Calculated properties

| Compound | Space group | System | Method | Result | expt. |
|---|---|---|---|---|---|
| tetragonal In (indium) | I4/mmm | external pressure of 1 GPa | DFT-PBEsol | mass per unit volume 7.610 g/cm³; mean NN distance 3.258 Å; ΔV/V -2.121 % | In (A6, I4/mmm) at ambient pressure: density = 7.31 g/cm³ (298 K) |
| tetragonal Ta-Ru-W compound Ta3Ru2W | P4/mmm | - | DFT-PBEsol | mass per unit volume 16.22 g/cm³; mean NN distance 2.721 Å; lattice parameter a 3.173 Å; lattice constant c 9.443 Å; mean W-site bond distance (CN = 12) 2.879 Å | - |